Computed values

Formula; System; Theory; S(products) − S(reactants) at 298 K and 1 bar [J/(mol K)]; Reaction zero-point energy change ΔE_ZPE [kJ/mol]
the gas-phase protolysis Cu(acac)2 + HCl → Cu(acac)Cl + Hacac; Hacac: acetylacetone (enol), acac: acetylacetonate; ωB97X-D3(BJ); 53.7; 11.3
gas-phase reaction Ru(C2H5)Cp(CO)2 + Si(OH)(NH2)3 → Ru(OSi(NH2)3)Cp(CO)2 + C2H6; "second reactant: a molecular model of a silanol on nitride; surface modeled: silicon nitride"; ωB97X-D3(BJ); -33.7; -1.6
gas-phase addition reaction of WO₂Cl₂ with BCl₃ giving WO(BCl₂O)Cl₃; -; ωB97X-D3(BJ); -169.7; 5.4
metathesis reaction RhCl(CO)₂ + AlH(CH₃)₂ → RhH(CO)₂ + Al(CH₃)₂Cl in the gas phase; -; ωB97X-D3(BJ); 8.4; 0.9